Simulation summary

With MACE-MPA-0 (machine-learned potential), we obtain for an intermetallic IrRh4In5(110) slab (P4/mmm, tetragonal) (8.8 Å slab) an E_surf of 1.09 J m-2.